Calculated properties

| Compound | Symmetry | Case | Theory | Remark | Mean electron effective mass [electron masses] |
|---|---|---|---|---|---|
| Cd3 Mg1 Se2 Te2 | Cmm2 | - | HLE17 | - | 0.16 |
| B3 MgSe | - | - | vdW-DF3-opt1 | - | 0.19 |
| Br2 Cl1 Cs3 | P3̄m1 | - | vdW-DF3-opt2 | - | 0.38 |
| GaAl4P2As3 | R3m | - | HSE | - | 0.33 |
| As2 B1 Ga2 Sb1 | Imm2 | - | HSEsol+SOC | doubtful | 0.18 |
| Ag1 Ga1 S1 Te1 | Cc | - | r²SCAN | - | 0.12 |
| P2 Pb3 Se6 | P3̄ | - | r²SCAN | - | 0.39 |
| CaSn2S5 | Pmmn | sheet, 2 layers | r²SCAN+D3(BJ) | - | 0.30 |
| Cu1 K1 Si2 | P4/mmm | - | v2-sregTM | - | 0.48 |
| Cr2 K2 O8 Sr1 | R3̄m | - | GGA-PBEsol | - | 2.78 |
| Bi4 O4 Se3 | Amm2 | - | PBEsol+D3(BJ) | doubtful | 0.41 |
| Mg1 Ni1 O3 | R3̄ | - | HSE | - | 2.81 |
| Cd5STeSe3 | Pm | - | r²SCAN | - | 0.10 |
| Au1 O2 Rh1 | P6₃/mmc | - | HISS+SOC | - | 0.65 |
| Ca2 Mg1 O3 | P3̄m1 | - | TASK | - | 0.73 |
| Li2 S3 Sn1 | Cmc2₁ | - | GGA-PBEsol | - | 0.46 |